Calculations on the (10-12) face of CaCuAs in P63/mmc, #194 (terminated by CuAs over 2 Ca, from the bulk band edges) with HSE06 hybrid DFT yield an electron affinity of 2.8 eV.
With PBE0, we obtain for the Ga(Hf)–Ti(Hf) complex in hafnium zirconate in Pc, #7 (ordered alloy phase) (remark: the host may rearrange around Ga_Hf–Ti_Hf(+1); the host may rearrange around Ga_Hf(+1)) a binding energy (positive if they attract) (Ga_Hf(+1) + Ti_Hf(0) → Ga_Hf–Ti_Hf(+1)) of 0.37 eV.